First-principles data

elementary step SiH3CH3* → CH3* + SiH3* over the Si termination of TaSi2(10-12) in the presence of preadsorbed bromine (7.9 atoms/nm²), simulation cell of 1.53 nm² in the surface plane | optB88-vdW//rev-vdW-DF2 (remark: the same calculation in rev-vdW-DF2 missed its lab check on clean surfaces' barriers; the layer has a lower arrangement that the search missed; the surface itself rearranges; the layer rearranges into a higher form than its reference, and a lower one may exist; may include a further rebuilding of the surface) | E_TS relative to the gas-phase reactant 3.73 eV
the reaction Mo((CH3)3CN)2Cl2* → Mo((CH3)3CN)2Cl* + Cl* on Mo(110) precovered with 14.3 Al per nm², 1.75 nm² cell | r2SCAN+rVV10//rev-vdW-DF2 (remark: the same calculation in rev-vdW-DF2 missed its lab check on clean surfaces' barriers) | E_TS relative to the gas-phase reactant -2.92 eV
the reaction Ru(cymene)(chd)* → Ru(cyclo[C(CH(CH2)(CH3))CHCHC(CH3)CHCH])(chd)* + H* on Ru(10-15) precovered with 5.9 O per nm², 1.69 nm² cell, chd: 1,3-cyclohexadiene, cymene: p-cymene | rev-vdW-DF2 (remark: this method missed its lab check on clean surfaces' barriers; the layer rearranges into a higher form than its reference, and a lower one may exist; the search may have missed a lower arrangement of the layer) | E_TS relative to the gas-phase reactant -2.65 eV
dissociation of adsorbed Si3H8 into SiH3SiHSiH3* and H* on Si-terminated MoSi2(112) (tetragonal phase) bearing 1.8 C6H6 per nm², simulation cell of 1.65 nm² in the surface plane | RPBE//rev-vdW-DF2 | E_TS relative to the gas-phase reactant 1.31 eV
reaction RhCp(CO)2* → Rh(CO)2* + (Cp)* on Rh(211) precovered with 1.7 (Cp) per nm², simulation cell of 1.78 nm² in the surface plane | r2SCAN+rVV10//rev-vdW-DF2 (remark: the same calculation in rev-vdW-DF2 missed its lab check on clean surfaces' barriers; the layer rearranges into a higher form than its reference, and a lower one may exist; the search may have missed a lower arrangement of the layer; the slab's lower magnetic state isn't used) | E_TS relative to the gas-phase reactant -4.30 eV
N2H4* → NH2NH* + H* on acac-precovered Ir(111) (3.1 acac/nm²), 1.61 nm² cell, acac: acetylacetonate | rev-vdW-DF2 (remark: this method missed its lab check on clean surfaces' barriers; the layer has a lower arrangement that the search missed; the barrier may be too high, as the path starts above the reactants' lowest state; the search may have missed a lower arrangement of the layer; any barrier to entering the layer is left out) | E_TS relative to the gas-phase reactant -0.66 eV
the reaction AlH3(N(CH3)3)* → AlH3* + N(CH3)3* on Al-terminated γ-TiAl(110) precovered with 8.8 Cl per nm², 1.37 nm² cell | optB88-vdW//rev-vdW-DF2 (remark: the same calculation in rev-vdW-DF2 missed its lab check on clean surfaces' barriers; the layer has a lower arrangement that the search missed; the surface itself rearranges; counts from the reactant's rearranged layer; the search may have missed a lower arrangement of the layer; may include a further rebuilding of the surface; the layer is metastable; only an estimate, as no saddle converged) | E_TS relative to the gas-phase reactant -0.89 eV | transition-state destabilisation relative to the clean surface, both energies referenced to the gas (positive = less stable) -0.04 eV
reaction [CH3][N]1[SiH]2[N]([CH3])[C]12[CH3]* → cyclo[C(CH3)(NCH3)N(CH3)SiH]* on Ni/Si-terminated NiSi(010) (axes b < a < c) | r2SCAN+rVV10//rev-vdW-DF2 (remark: the same calculation in rev-vdW-DF2 missed its lab check; it probably has a faster way to split; further bonds break past the saddle) | E_TS relative to the gas-phase reactant -3.35 eV
SiH3N(CH3)2* → SiH2N(CH3)2* + H* on Si-terminated C54-TiSi2(111) with 8.8 Br/nm² preadsorbed, simulation cell of 1.36 nm² in the surface plane | r2SCAN+rVV10//rev-vdW-DF2 (remark: the same calculation in rev-vdW-DF2 missed its lab check on clean surfaces' barriers; the layer has a lower arrangement that the search missed; the surface itself rearranges; the search may have missed a lower arrangement of the layer; may include a further rebuilding of the surface; the layer is metastable) | E_TS relative to the gas-phase reactant 1.07 eV
Si2Cl6* → 2 SiCl3* over Mo-covered, Si-terminated Mo3Si(110) at an Mo density of 17.7 nm⁻², simulation cell of 1.35 nm² in the surface plane | rev-vdW-DF2 (remark: this method missed its lab check on clean surfaces' barriers; only an estimate, as no saddle converged; a reactant or product has no intact minimum) | E_TS relative to the gas-phase reactant -1.43 eV
the reaction Cu(hfac)(cod)* → Cu(cod)* + hfac* on Al-terminated θ-CuAl2(001) precovered with 13.7 H per nm², 1.83 nm² cell, cod: 1,5-cyclooctadiene, hfac: hexafluoroacetylacetonate | r2SCAN+rVV10//rev-vdW-DF2 (remark: the same calculation in rev-vdW-DF2 missed its lab check on clean surfaces' barriers; the barrier may be too high, as the path starts above the reactants' lowest state; the saddle has no imaginary mode on a rigid slab; the surface itself rearranges; the layer rearranges into a higher form than its reference, and a lower one may exist; may include a further rebuilding of the surface; any barrier to entering the layer is left out) | E_TS relative to the gas-phase reactant -2.74 eV
dissociation step *Co(CH2CHCH2)(CO)3 → *Co(CH2CHCH2)(CO)2 + *CO on the (110) facet of CoSi2 terminated by both Co and Si | RPBE//rev-vdW-DF2 (remark: DFT didn't follow the whole path) | E_TS relative to the gas-phase reactant 0.67 eV